{"formula": "dissociation of adsorbed SiCl2F2 into adsorbed SiCl2F and adsorbed F on the Si-terminated (021) surface of ZrSi2 (c < a < b setting)", "xc": "rev-vdW-DF2", "remark": "DFT didn't follow the whole path", "dTS(F-Si), breaking bond [Å]": 1.73, "absolute value of the transition-state imaginary frequency, frozen slab [cm^-1]": 36, "net Bader charge of the adsorbate at the transition state [e]": -0.53, "ZPE correction to the forward barrier [eV]": -0.03}